Relaxed structures from a DFT study of interstitial H in BAs (F-43m)

They can include metastable forms, forms that only their symmetry keeps from distorting, and reference structures, such as a clean host or a free molecule. Many lattices were held, and may come from another functional. Learned potentials proposed many of the starting structures, and made any amorphous part.

A supercell with the defect (32 As, 32 B and 1 H atoms, net moment 1 μB), relaxed in r2SCAN:
65
Lattice="0 9.569 0 -9.569 0 0 0 0 9.569" pbc="T T T"
B -7.16 2.399 0.003
B -9.562 4.8 0.004
B -9.51 0.003 0.063
B -2.389 2.451 0.062
As -8.331 1.201 1.237
As -3.584 1.191 1.193
As -5.971 3.59 1.2
As -1.192 3.63 1.238
As -8.371 5.99 1.201
As -3.586 5.982 1.193
As -5.98 8.375 1.193
As -1.201 8.378 1.193
B -7.156 0.001 2.407
B -2.393 -0.001 2.39
B -9.563 2.399 2.405
B -4.779 2.389 2.391
B -7.176 4.785 2.393
B -2.392 4.805 2.407
B -4.788 7.173 2.379
B -0.004 7.182 2.391
As -5.99 1.193 3.584
As -1.198 1.194 3.589
As -8.372 3.59 3.601
As -3.586 3.584 3.589
As -5.983 5.978 3.587
As -1.2 5.971 3.584
As -8.377 8.376 3.589
As -3.599 8.363 3.577
B -2.398 7.143 4.75
B -4.818 9.563 4.75
B -7.179 2.388 4.789
B -2.394 2.38 4.785
B -4.787 4.775 4.779
B -0.004 4.783 4.789
B -7.186 7.174 4.779
B -0.012 9.566 4.785
As -3.641 1.172 5.926
As -1.221 8.319 5.925
As -8.382 1.19 5.988
As -5.98 3.584 5.984
As -1.201 3.58 5.989
As -8.377 5.982 5.984
As -3.596 5.966 5.974
As -5.995 8.365 5.974
B -2.592 9.369 6.961
B -9.511 2.45 7.176
B -4.78 2.377 7.172
B -7.159 4.802 7.172
B -2.393 4.781 7.176
B -4.814 7.147 7.17
B -0.015 7.181 7.172
B -7.181 9.568 7.175
H -1.895 0.497 7.658
As -5.98 1.193 8.372
As -8.332 3.629 8.376
As -3.584 3.578 8.37
As -5.986 5.975 8.374
As -1.199 5.98 8.372
As -3.636 8.325 8.354
As -8.384 8.378 8.37
As -0.913 1.48 8.668
B -4.779 4.783 9.563
B -7.179 7.182 9.563
B -2.393 7.182 9.554
B -4.779 9.567 9.554

A supercell with the defect (32 As, 32 B and 1 H atoms, net moment 1 μB), relaxed in HSE06:
65
Lattice="0 9.569 0 -9.569 0 0 0 0 9.569" pbc="T T T"
B -7.16 2.398 0.003
B -9.563 4.8 0.003
B -9.508 0.001 0.064
B -2.392 2.453 0.064
As -8.331 1.2 1.238
As -3.584 1.191 1.194
As -5.971 3.59 1.2
As -1.193 3.63 1.238
As -8.371 5.989 1.201
As -3.586 5.981 1.193
As -5.98 8.375 1.193
As -1.201 8.377 1.194
B -7.156 0 2.407
B -9.563 2.398 2.404
B -4.78 2.389 2.391
B -7.176 4.785 2.392
B -2.392 4.806 2.407
B -4.789 7.173 2.378
B -0.004 7.182 2.391
B -2.393 9.568 2.39
As -5.99 1.193 3.584
As -1.199 1.193 3.589
As -8.373 3.589 3.601
As -3.586 3.585 3.589
As -5.983 5.977 3.587
As -1.2 5.971 3.584
As -8.377 8.375 3.59
As -3.599 8.362 3.577
B -2.399 7.143 4.749
B -4.819 9.562 4.749
B -7.18 2.388 4.789
B -2.395 2.38 4.785
B -4.787 4.775 4.779
B -0.004 4.782 4.789
B -7.186 7.174 4.779
B -0.012 9.566 4.785
As -3.644 1.172 5.924
As -1.221 8.318 5.924
As -8.382 1.19 5.988
As -5.981 3.583 5.984
As -1.202 3.58 5.989
As -8.378 5.981 5.984
As -3.596 5.966 5.974
As -5.995 8.364 5.974
B -2.59 9.372 6.963
B -4.781 2.377 7.171
B -9.51 2.451 7.175
B -7.159 4.803 7.172
B -2.393 4.781 7.175
B -4.814 7.147 7.17
B -0.015 7.181 7.171
B -7.18 9.568 7.175
H -1.891 0.502 7.649
As -5.981 1.192 8.372
As -8.332 3.629 8.376
As -3.585 3.578 8.37
As -5.986 5.975 8.374
As -1.199 5.98 8.372
As -3.636 8.325 8.354
As -8.383 8.377 8.37
As -0.905 1.487 8.677
B -4.779 4.783 9.563
B -7.178 7.182 9.563
B -2.394 7.182 9.554
B -4.779 9.567 9.554

A supercell with the defect (32 As, 32 B and 1 H atoms, net moment 1 μB), relaxed in PBEsol:
65
Lattice="0 9.569 0 -9.569 0 0 0 0 9.569" pbc="T T T"
B -7.16 2.398 0.003
B -9.563 4.8 0.004
B -9.51 0.001 0.063
B -2.392 2.451 0.063
As -8.331 1.202 1.237
As -3.585 1.19 1.194
As -5.97 3.59 1.201
As -1.191 3.63 1.237
As -8.371 5.99 1.201
As -3.587 5.981 1.193
As -5.98 8.375 1.193
As -1.202 8.377 1.194
B -7.156 -0.001 2.406
B -9.563 2.399 2.403
B -4.779 2.388 2.391
B -7.176 4.785 2.393
B -2.393 4.806 2.407
B -4.789 7.172 2.378
B -0.004 7.182 2.392
B -2.393 9.568 2.391
As -5.99 1.193 3.583
As -1.198 1.193 3.588
As -8.372 3.59 3.601
As -3.586 3.584 3.589
As -5.983 5.978 3.587
As -1.199 5.97 3.584
As -8.378 8.376 3.589
As -3.599 8.362 3.578
B -2.399 7.143 4.75
B -4.818 9.562 4.75
B -7.179 2.389 4.789
B -2.394 2.381 4.785
B -4.787 4.775 4.779
B -0.003 4.782 4.789
B -7.186 7.175 4.778
B -0.011 9.567 4.785
As -3.643 1.175 5.924
As -1.218 8.318 5.924
As -8.381 1.189 5.987
As -5.98 3.584 5.984
As -1.202 3.58 5.988
As -8.378 5.982 5.983
As -3.595 5.966 5.974
As -5.995 8.365 5.974
B -2.597 9.365 6.957
B -4.78 2.378 7.171
B -9.51 2.45 7.173
B -7.159 4.803 7.169
B -2.393 4.781 7.176
B -4.814 7.147 7.169
B -0.015 7.181 7.171
B -7.18 9.568 7.175
H -1.891 0.5 7.664
As -5.98 1.192 8.372
As -8.332 3.629 8.378
As -3.585 3.578 8.37
As -5.986 5.975 8.375
As -1.199 5.98 8.373
As -3.637 8.324 8.358
As -8.384 8.376 8.37
As -0.908 1.484 8.673
B -4.779 4.784 9.563
B -7.178 7.182 9.563
B -2.393 7.181 9.555
B -4.78 9.568 9.555

A supercell with the defect (32 As, 32 B and 1 H atoms, net moment 1 μB), relaxed in RPBE:
65
Lattice="0 9.569 0 -9.569 0 0 0 0 9.569" pbc="T T T"
B -7.161 2.398 0.002
B -9.563 4.799 0.003
B -2.396 2.45 0.062
B -9.51 9.566 0.062
As -8.332 1.202 1.236
As -3.586 1.189 1.194
As -5.971 3.59 1.2
As -1.192 3.63 1.237
As -8.371 5.99 1.201
As -3.587 5.981 1.193
As -5.98 8.375 1.192
As -1.202 8.376 1.194
B -9.564 2.398 2.403
B -4.78 2.388 2.391
B -7.177 4.784 2.392
B -2.394 4.806 2.407
B -4.789 7.172 2.378
B -0.004 7.181 2.391
B -7.156 9.568 2.407
B -2.394 9.567 2.39
As -5.989 1.193 3.584
As -1.199 1.193 3.588
As -8.373 3.589 3.601
As -3.586 3.584 3.589
As -5.983 5.977 3.587
As -1.199 5.971 3.584
As -8.377 8.376 3.589
As -3.599 8.362 3.577
B -7.18 2.388 4.789
B -2.394 2.381 4.785
B -4.787 4.775 4.779
B -0.004 4.782 4.789
B -2.4 7.144 4.751
B -7.186 7.174 4.778
B -4.818 9.562 4.751
B -0.012 9.566 4.785
As -3.641 1.175 5.926
As -1.218 8.319 5.926
As -8.381 1.189 5.986
As -5.98 3.584 5.983
As -1.202 3.58 5.987
As -8.377 5.982 5.983
As -3.596 5.966 5.974
As -5.994 8.365 5.974
B -2.588 9.373 6.967
B -9.511 2.45 7.17
B -4.781 2.378 7.171
B -7.158 4.803 7.169
B -2.393 4.781 7.176
B -4.813 7.148 7.169
B -0.014 7.18 7.171
B -7.181 9.567 7.175
H -1.889 0.502 7.664
As -5.981 1.192 8.372
As -8.332 3.629 8.377
As -3.586 3.578 8.369
As -5.986 5.975 8.375
As -1.199 5.98 8.372
As -3.635 8.325 8.358
As -8.384 8.375 8.369
As -0.903 1.489 8.678
B -4.78 4.783 9.563
B -7.179 7.182 9.562
B -2.393 7.181 9.555
B -4.78 9.567 9.555
